baddeleyite-type hafnium oxide, pair made of an interstitial H atom and C replacing O, charge 0, spin 1/2, on the O site with 3 Hf at a mean 2.08 Å, about C1 symmetry, nucleus: O with 4 Hf at 2.16 to 2.28 Å, 2.88 Å from the atom with the most spin; HSE (remark: this charge is never the stable one); a_iso(¹⁷O): -10.3 MHz; anisotropic ¹⁷O hyperfine coupling constant b (A∥ = a + 2b): -3.35 MHz; atomic spin population (Voronoi partitioning): 0.022 electrons; net s-electron spin within the atom's projector augmented-wave sphere: 0.001 electrons; integrated p spin density inside the atomic PAW sphere: 0.015 electrons
alpha-quartz SiO2 in P3221, vacancy of Si next to interstitial Li, charge -2, spin 1/2, about C1 symmetry, nucleus: O with 1 Si at 1.59 Å and 1 Li at 1.86 Å, 2.32 Å from the atom with the most spin; HSE (remark: HSE06, which gave the structure, may spread the hole too far); a_iso(¹⁷O): -91.6 MHz; anisotropic ¹⁷O hyperfine coupling constant b (A∥ = a + 2b): -53.4 MHz; oxygen-17 quadrupole coupling constant (QCC): -5.99 MHz; quadrupolar asymmetry parameter ηQ: 0.72; atomic spin population (Voronoi partitioning): 0.337 electrons; net s-electron spin within the atom's projector augmented-wave sphere: 0.013 electrons
α-Al2O3 in R-3c, interstitial H next to interstitial O, charge 0, spin 1/2, about C1 symmetry, nucleus: O with 1 H at 1.00 Å and 2 Al at 1.82 to 1.95 Å, part of the defect, 1.86 Å from the atom with the most spin; HSE (remark: this charge is never the stable one); a_iso(¹⁷O): -91.5 MHz; anisotropic ¹⁷O hyperfine coupling constant b (A∥ = a + 2b): -65.8 MHz; oxygen-17 quadrupole coupling constant (QCC): -3.17 MHz; quadrupolar asymmetry parameter ηQ: 0.73; atomic spin population (Voronoi partitioning): 0.339 electrons; net s-electron spin within the atom's projector augmented-wave sphere: 0.013 electrons